Computed values

ωB97X-D3(BJ) run on pre-reactive complex for gas-phase ligand exchange between WOF4 and SiCl(CH3)3 to form WOClF3 and SiF(CH3)3, multiplicity = 1 finished: W-F distance (bond that the reaction breaks) = 1.87 Å, W-F Mayer bond order (bond that the reaction breaks) = 0.94, Si-Cl distance (bond that the reaction breaks) = 2.13 Å, Si-Cl Mayer bond order (bond that the reaction breaks) = 0.89, W-Cl distance (bond that the reaction forms) = 2.83 Å, W-Cl Mayer bond order (bond that the reaction forms) = 0.26
ωB97X-D3(BJ) run on the transition state of the gas-phase ligand exchange WOF4 + SiH(CH3)3 → WH(O)F3 + SiF(CH3)3, singlet path finished: W-F distance (breaking bond) = 2.09 Å, W-F Mayer bond order (breaking bond) = 0.43, Si-H distance (breaking bond) = 1.75 Å, Si-H Mayer bond order (breaking bond) = 0.38, W-H distance (forming bond) = 1.81 Å, W-H Mayer bond order (forming bond) = 0.54